| Formula | System | Method | Remark | Result |
|---|---|---|---|---|
| bilayer van der Waals heterostructure of PtS₂ on H-MoTe₂ in the antiparallel AbA BaC configuration | stacking notation starts at the bottom, capitals mark anions, common in-plane lattice imposed on the layers | optB86b-vdW | not checked against measurements; sensitive to the choice of valence shells | interlayer distance between facing atomic planes 3.159 Å |
| clean Cu(111) | (cyclopentadienyl)tris(dimethylamido)hafnium adsorbed on a full inhibitor layer of 2,2,6,6-tetramethyl-3,5-heptanedione (enol) (bound by Hthd → C11H19O2* + ½ H2; 1.3 per nm²), less one molecule per cell,, 1.48 nm² supercell, gas pressure 10 Pa | transition-state theory on r²SCAN+rVV10 | not checked against measurements; with estimated vibrations | log10 of the equilibrium fractional coverage of the molecular (non-dissociated) precursor state at 250 °C, ignoring its reactions -2.4 |